Calculations on Cr2Te3 (#148) (fixed Ti2Te3 cell) with PBEsol yield a calculated band gap of 0.00 eV.
Calculations on C26H8I2F14N2O4 (P-1) with GW (G₀W₀@PBEsol) yield a calculated band gap of 3.37 eV.
With PBE0-1/3, we obtain for Zr2AuAg3K4S8 (#5) (ε_[001] = +0.8%, uniaxial) a calculated band gap of 3.88 eV.
With r²SCAN+D3(BJ), we obtain for CS14 (R-3m) (+3% biaxial strain in the (0001) plane, other dimensions held) a calculated band gap of 2.57 eV.
Calculations on V6C3B (#146) with SCAN yield a calculated band gap of 0.00 eV.
Calculations on ZrHfB (#11) (P21/m-ordered, unlike-pair fraction 54%) with r²SCAN yield a calculated band gap of 0.00 eV.
Calculations on Ga3In5Te8 (#6) (+1% isotropic strain within the (001) plane) with HSE06 yield a calculated band gap of 0.00 eV.
Calculations on ZrHf3Sb2As2 (#156) with PBEsol yield a calculated band gap of 0.00 eV.
With HISS, we obtain for Lu2TaN3O (Immm) a calculated band gap of 1.77 eV.
Calculations on PtSnNbS6 (#146) with LDA yield a calculated band gap of 0.00 eV.
Calculations on BaAgZn6 (P4/mmm) with PBEsol+D3 yield a calculated band gap of 0.00 eV.
Calculations on Bi2NiRuTi2 (#122) (+1.6% isotropic strain within the (001) plane) with PBE0-1/3 yield a calculated band gap of 1.56 eV.
Calculations on VCuO2 (P63/mmc) (on the lattice of ScCuO2) with r²SCAN yield a calculated band gap of 0.25 eV.
With PBEsol+DMFT, we obtain for Fe8V (#139) (+0.75% isotropic strain within the (001) plane) a calculated band gap of 0.00 eV.
Experimentally, unstrained YSi2 (phase not stated) has a band gap of 0 eV (metallic, no gap). Calculations on YSi2 (P6/mmm) (-1% uniaxial strain along [0001]) with HSE06 yield a calculated band gap of 0.00 eV.
Calculations on BiCa2I (#166) with r²SCAN yield a calculated band gap of 1.39 eV.